| Compound | Space group | Method | Result |
|---|---|---|---|
| Li2HgZrF8 | I-4 | DFT-r2SCAN | mean electron mass 1.10 electron masses |
| Ca₃Mg₄Ge₄ | Immm | DFT-r2SCAN | colour CIELAB (L*) 78; colour CIELAB (a*) 0.00; colour CIELAB (b*) -7; colour CIELAB (C*) 7 |
| BeCdSi₂As₄ | I4̄ | DFT-r2SCAN | bulk modulus 75 GPa |
| C₂H₇NO₃S | P2₁/c | r²SCAN+rVV10 | electron mass (along [10−1]) 0.82 m_e; electron mass (at 19° from [101]) 1.4 m_e; electron mass (along b) 1.7 m_e |
| Cr₃Ni₂Rh₆ | P1̄ | DFT-r2SCAN | volume 13 Å³ per atom |
| FeRuP4 | P2/m | DFT-r2SCAN | bulk modulus 192 GPa |
| Cu₂MnSiSe₄ | I4̄2m | DFT-r2SCAN | bulk over shear modulus 2.67; longitudinal sound speed 4.50 km/s; transverse sound speed 2.25 km/s; mean sound speed 2.52 km/s; Debye temperature 269 K; minimum lattice thermal conductivity 0.64 W/(m K) |
| C₅H₉N₂O₈Tb | C222₁ | r²SCAN+rVV10 | hole mass (along c) 3.0 m_e; hole mass (along b) 17 m_e; hole mass (along a) 21 m_e |
| Nb3AlB8 | P6/mmm | DFT-r2SCAN | volume 9 Å³ per atom |
| C22H28K2O14 | P-1 | r²SCAN+rVV10 | energy above hull 125 meV/atom; cohesive energy 4.81 eV/atom; density 1.59 g/cm³ |
| Li₃Fe(BO₃)₂ | P1̄ | r²SCAN+U | mean spins with what they induce (Fe) 5 μB |
| Ca₄MgAu | F4̄3m | DFT-r2SCAN | calculated band gap 0.0 eV |
| Mg₂Zn | P6̄2m | DFT-r2SCAN | resistivity times mean free path along worst axis 15.7 ×10⁻¹⁶ Ω m² |
| ErMgAg | P-62m | DFT-r2SCAN | mean Bader basin volume (Er) 19.5 Å³; mean Bader basin volume (Mg) 8.8 Å³; mean Bader basin volume (Ag) 40.0 Å³ |
| Ca₂Zn₂Ga | C2/c | DFT-r2SCAN | resistivity times mean free path along worst axis 28.8 ×10⁻¹⁶ Ω m² |
| Ag₂MnFe₂(PO₄)₃ | C2/c | r²SCAN+U | hole mass (along b) 4.5 m_e; hole mass (at 9° from c) 15 m_e |